First-principles data

| Formula | Space group | System | Theory | Remark | Result |
|---|---|---|---|---|---|
| gas-phase dissociation IrCp(PF3)⁻ → Ir(PF3) + Cp⁻ | - | - | ωB97M-V//ωB97X-D3(BJ) | not checked against measurements | 0 K dissociation energy 3.22 eV |
| Ti2CN | I4_1/amd | diffusion of Ti-site W via Ti vacancies, an ordered alloy | PBEsol on r²SCAN geometries | the same calculation in r2SCAN missed its lab check | E_a for diffusion at constant c_v 4.51 eV |
| sapphire (Al2O3) | - | vacancy-F pair (Vac_O–F_O), charge -1, atom: F with 3 Al at 1.73 to 2.14 Å, part of the defect | PBEsol ΔSCF on r²SCAN geometries | such values missed their lab check, which had only other elements | F 1s BE shift referenced to the fluorine-on-oxygen defect with charge +1 -2.18 eV |
| Pb_Se point defect in suspended monolayer 2H-WSe2 | - | - | r²SCAN+rVV10 | not checked against measurements | formation energy when neutral (from fcc Pb and solid Se) 2.98 eV |
| a single Ru adatom on Mo(110) with Ge in a quarter of its top layer | - | - | DFT (PBEsol) | not checked against measurements; the added element's arrangement is assumed | E_d (hopping, easiest direction) 0.745 eV; exchange diffusion barrier with a surface atom 0.419 eV |
| second transition state in the aqueous cleavage of the Si-C bond of Si(CH3)3-CH3 (a cluster model of a low-k organosilicate) by HF | - | 3 further explicit waters, etchant at 1 mol/L, direct path with no adduct; at this point: Si-F forms and Si-C breaks | B3LYP-D4/C-PCM | - | Si–C distance to the leaving group 2.699 Å; imaginary frequency (absolute value) 100 cm^-1; forming Si–F bond distance 2.795 Å; angle of the bond being formed to the leaving-group bond 68 degrees |
| wurtzite-type AlN with scandium substituted on 16.7% of the cation sites | - | (0001) film at -2% biaxial strain, one quasi-random Al40Sc8N48 cell | DFT (PBEsol) | the same calculation in r2SCAN+rVV10 missed its lab check | electromechanical coupling coefficient k_t² 7.0 % |
| Al–CH3CH(CH2)CH3 bond scission in Al(CH3CH(CH2)CH3)(Me-amd)* yielding Al(Me-amd)* + CH3CH(CH2)CH3* on CoAl(110) with Al/Co termination | - | Me-amd: N,N'-dimethylacetamidinate | harmonic transition-state theory on RPBE//rev-vdW-DF2 | - | 200 °C forward rate constant, log10(k/s⁻¹) 12.2; 300 °C forward rate constant, log10(k/s⁻¹) 12.6; 400 °C forward rate constant, log10(k/s⁻¹) 12.8; log10 of the reverse reaction rate per site in s⁻¹ at unit coverages and 300 °C 6.4 |
| β-Si3N4(10-10) with a mixed termination of 4.5 NH2 nm⁻² and 4.5 NH nm⁻² | - | etch step (*N)3Si(NH2) + HF(g) → (*N)2SiF(NH2) + *NH (HF breaking the Si-N back bond, with a neighbouring group of the surface as the proton's relay), 1.32 nm² cell | transition-state theory on RPBE//r²SCAN+rVV10 | r2SCAN+rVV10 missed its lab check on barriers | log₁₀ of the barrier-crossing rate (s⁻¹ per free site) from the gas phase at 250 °C and 1 Torr -10.1; log₁₀ of the barrier-crossing rate (s⁻¹ per free site) from the gas phase at 600 °C and 1 Torr -4.9; log10(k/s⁻¹) for barrier crossing from the adsorbed state at 25 °C -18.1; log10(k/s⁻¹) for barrier crossing from the adsorbed state at 250 °C -4.8; log10(k/s⁻¹) for barrier crossing from the adsorbed state at 600 °C 2.2 |
| Ta2AlC | P6_3/mmc | vacancy-assisted W migration, on Al's site, paired with a vacancy of Al | HSE06 on r²SCAN geometries | not checked against measurements; a hybrid on so coarse a k-mesh is unreliable in a metal; activation energies built on it missed their lab check | migration energy in the (001) plane 1.57 eV; maximum saddle-point energy of the dopant-moving jumps, with the lowest dopant–vacancy pair as zero 1.57 eV |
| Rh | Fm-3m | free-standing 1.21 nm thick (110) film, 9 atomic layers, with 9.8 Cl atoms/nm² adsorbed in an ordered layer on the top face | RPBE on rescaled r²SCAN geometries | not checked against measurements; the adsorbed atoms are so close that they probably repel and overlap | chlorine adsorption energy ΔE_ads per adatom (referenced to ½ Cl2, negative if favorable, without zero-point correction) -1.04 eV |
| the gas-phase dissociation SnS → Sn + S | - | - | ωB97M-V//ωB97X-D3(BJ) | not checked against measurements; an atom's spin-orbit lowering may be too small | 0 K bond dissociation energy 4.78 eV |
| CH3CH2CH2CH3(ads) → CH3CH2CH2CH2(ads) + H(ads) on NiSi(111) with mixed Ni/Si termination | - | - | rev-vdW-DF2 | - | transition-state C–H bond length for the bond being broken 1.43 Å; absolute value of the transition-state imaginary frequency, frozen slab 1292 cm^-1; net atomic Bader charges summed over the adsorbate in the transition state -0.28 e; ZPE correction to the forward barrier -0.17 eV |
| a-In–Ga–Zn–O with cation ratio In:Ga:Zn = 3:1:1 | - | O atom (neighbours Ga at 1.88 Å (which has 4 O), In at 2.10 Å (4 O), In at 2.12 Å (5 O); 2.56 Å from the defect) at an O vacancy (charge +2; the missing O was bonded to 3 In; nearest metals In at 2.6 Å, In at 2.6 Å, In at 2.7 Å, In at 3.1 Å and In at 3.5 Å), 1 eV broadening, energy scale calibrated to ZnO's measured peak | LAK with a full core hole on r²SCAN geometries | not checked against measurements; a learned potential made the glass | O K-edge XANES peak height (absolute cross section, peak 1 of 4) 0.95 Mb; peak absorption cross section at the oxygen K edge (2nd peak out of 4) 0.65 Mb; O K-edge absorption cross section at the 3rd of 4 peaks 0.54 Mb; cross section at the 4th of 4 maxima in the O K-edge XANES 0.33 Mb |
| TiN(111), with a full layer of O in the places of the next N, and H on one O in three versus amorphous HfO2 with 6.7 OH per nm² | - | initial uptake of tetrakis(dimethylamido)hafnium after the inhibitor (dimethylamino)trimethylsilane (100 Pa; a full layer wherever it stays), precursor at 10 Pa | transition-state theory on optB88-vdW//r²SCAN+rVV10 (no better than guessing on published processes) | r2SCAN+rVV10 missed its lab check on sticking probabilities; first steps on ideal surfaces, not a film's selectivity; one patch of a glass that a learned potential made; the limits are for a further step that takes 1 s or no time; this approach missed its lab check on selectivity; uptake on HfO2 is rough; uptake on oxidised TiN is rough | lower limit of log10 of the uptake rate on oxidised TiN over that on HfO2 at 150 °C 1.2; lower limit of log10 of the uptake rate on oxidised TiN over that on HfO2 at 250 °C 3.1; log10 of the oxidized-TiN/HfO2 uptake rate ratio, upper limit, at 150 °C 14.2; log10 of the oxidized-TiN/HfO2 uptake rate ratio, upper limit, at 250 °C 13.4 |
| Ir_3 supported on the 0.25 ML (2×2) phase of hcp-bound O on Ru(0001) | - | lowest form found, including any reaction with the surface | r²SCAN+rVV10 | it reacts with the surface, and a lower structure may well be missing; the slab's magnetism may be an artefact | shortest intracluster Ir–Ir distance 2.45 Å; shortest adsorbate–O(surface) distance 1.91 Å; Σq_Bader over the cluster atoms 0.18 e; μ_spin(cluster), Hirshfeld 0.0 μ_B; cluster–support adhesion energy, E_adh (gas-phase cluster fixed in the adsorbed geometry as reference, positive for binding) 11.50 eV |
| ceria (CeO2) | Fm-3m | interstitial Li, with the pure elements as reservoirs | r²SCAN with HSE06 band edges | a lower state may be missing; not checked against measurements | formation energy (E_F = E_g/2) -1.33 eV; ground-state defect charge for E_F − E_V = E_g/2 1 e |
| IrS(g) + e⁻ → Ir⁻(g) + S(g) | - | - | PBE0-D3(BJ)//ωB97X-D3(BJ) | not checked against measurements | 0 K thermochemical threshold energy 2.80 eV |
| polar dissociation of an isolated AlCl3(C2H4) molecule to AlCl2(C2H4)⁺ and Cl⁻ by electron impact | - | - | B2GP-PLYP-D3(BJ)//ωB97X-D3(BJ) | not checked against measurements | 0 K thermochemical threshold energy 8.03 eV |
| Sc-substituted m-phase HfO2 (P21/c) with a Sc cation fraction of 6.25% and a compensating O-vacancy fraction of 1.56% | - | stress-free, one quasi-random Hf30Sc2O63 cell | r2SCAN meta-GGA | - | ε_r^S (static, mean) 17.4; lowest principal clamped static permittivity ε^S 14.7; intermediate principal component of the static permittivity tensor (clamped) 18.1; ε_max^S (static, largest principal value) 19.5 |
| clean tungsten (110) surface | - | reaction BuPO3H2 → C4H10O3P* + H* (by C-H scission; BuPO3H2 = butylphosphonic acid), 1.13 nm² cell | rev-vdW-DF2//r²SCAN+rVV10 | not checked against measurements | reaction energy with the products still adsorbed and the surface annealed, referenced to the separated reactants -2.17 eV |
| gas-phase reaction Ni(MeCp)2 + H2 → Ni(MeCp)H + MeCpH | - | - | transition-state theory on r²SCAN-D4//PBE0-D3(BJ) | not checked against measurements; the saddle lies below the separated products; oxidative addition wasn't searched | log10 of the reaction frequency per molecule (s⁻¹) in 100 Pa of co-reactant at 200 °C -11.1; log10 of the reaction frequency per molecule (s⁻¹) in 100 Pa of co-reactant at 300 °C -8.4; log10 of the reaction frequency per molecule (s⁻¹) in 100 Pa of co-reactant at 400 °C -6.6 |
| aqueous Ge–H oxidation of germanium, modeled as a GeH(GeH3)2-H cluster, with H2O2 as the oxidant | - | 4 further explicit waters, etchant at 1 mol/L, one-step oxidation | ωB97M-V/SMD//B3LYP-D4 | this method missed its lab check | E_elec(RC) rel. to isolated reactants -23.5 kJ mol⁻¹; E_elec(PC) rel. to isolated reactants -395.9 kJ mol⁻¹ |
| a Ge dangling bond (backed by three Ge) with added H near the interface of GeO2 on Ge(001) (model 2) | - | 0.0 Å into the Ge from interface 2 | HISS | one site in one model; shallow levels aren't counted; a lower structure may be missing | stable charge q for E_V ≤ E_F ≤ E_C of Ge 0.00 e |
| amorphous InGaZnO4 quenched at 270 K/ps | - | Ga atom (bonded to 4 O; 3.81 Å from the defect) at interstitial H (charge +1; as a hydroxyl; nearest metals Zn at 2.3 Å, Zn at 2.4 Å, Ga at 2.5 Å, Ga at 2.8 Å and In at 3.2 Å) | r2SCAN meta-GGA | such values missed their lab check; a learned potential made the glass | C_Q(⁷¹Ga) -8.9 MHz; EFG asymmetry parameter η 0.27 |
| a-In–Ga–Zn–O with cation ratio In:Ga:Zn = 3:1:2 | - | In atom (bonded to 5 O; 2.65 Å from the defect) at interstitial H (charge -1; as a hydroxyl; nearest metals In at 2.6 Å, In at 2.7 Å, In at 3.0 Å, In at 3.0 Å and In at 3.1 Å) | LAK on r²SCAN geometries | such values missed their lab check, which had only other elements; a learned potential made the glass; the structure isn't a minimum in HSE06; it may ionize in a larger cell; metals trap two of the electrons, and in HSE06 such forms are almost never as stable as charge +1; includes a lasting rearrangement of the glass | ¹¹⁵In NQCC (C_Q) 195 MHz |
| gas-phase reaction GaMe2(dmp) → GaMe2 + dmp | - | dmp: 3-dimethylaminopropyl | PBE0-D3(BJ) | - | length of the Ga-C bond to the dissociating ligand before dissociation 2.001 Å; length of the Ga-N bond to the dissociating ligand before dissociation 2.203 Å; total WMBO to the leaving ligand 1.19; QTAIM charge of the leaving ligand in the reactant -0.38 e; electronic dissociation energy to frozen fragments 424 kJ mol⁻¹ |
| YAG (Y3Al5O12) | Ia-3d | Zn replacing Al (Zn_Al), on the 24d site with 4 O neighbours at a mean 1.77 Å | HSE06 hybrid DFT | a further charge may be stable; not checked against measurements | lower limit of the stable charge states -1 e |
| amorphous SiO2 with 4.1 OH per nm² | - | reaction O-H* + RuO4 → O-RuO3(OH)* at a full inhibitor layer of octylphosphonic acid (bound by OctPO3H2 + OH* → PC8H18O3* + H2O; 4.1 per nm²), less one molecule per cell,, 1.45 nm² cell | HSE06-D3(BJ)//r²SCAN+rVV10 | not checked against measurements; one patch of a glass that a learned potential made; the reference layer relaxed to a lower form; the slab has a lower form | reaction energy to the adsorbed products, relative to the separated reactants 0.81 eV |
| Cl-terminated Si(001)-(2×1) except at the reaction site | - | reaction Ga(C2H5)3(g) → Ga(C2H5)2* + C2H5* (dissociative adsorption) at the two atoms of one dimer (bare Si and bare Si), 2.36 nm² cell | r²SCAN+rVV10 | not checked against measurements | reaction energy ΔE, separated reactants → product -3.04 eV |
| Ga2O3 in the amorphous phase | - | Ga atom (bonded to 4 O; 3.26 Å from the defect) at an O vacancy holding two H (charge +2; as one H on metal and a hydroxyl; the missing O was bonded to 3 Ga; nearest metals Ga at 1.8 Å, Ga at 1.8 Å, Ga at 2.6 Å, Ga at 3.1 Å and Ga at 3.5 Å) | LAK on r²SCAN geometries | such values missed their lab check; a learned potential made the glass | C_Q(⁷¹Ga) 22.3 MHz |
| aqueous cleavage of the Sn-O bond of Sn(OH)3-OIn(OH)2(H2O) (a cluster model of an oxide of In, Ga, Zn or Sn, such as IGZO or ITO) by HCl | - | 3 further explicit waters, etchant at 1 mol/L, its parts already together, a path on which the metal first binds the new group | LC-ωPBE-D3(BJ)/SMD//B3LYP-D4 | this method missed its lab check; the change with temperature is unreliable; the metal has fewer neighbors than in many solids, so may react far more easily than its film; the metal may hold too few waters; ωB97M-V's barriers on metals are below measured ones; forms with a further bridge, which can be much lower, were left out | log10 of the Eyring rate constant per bond (s⁻¹) at 80 °C and 1 M preassociated etchant 3.4 |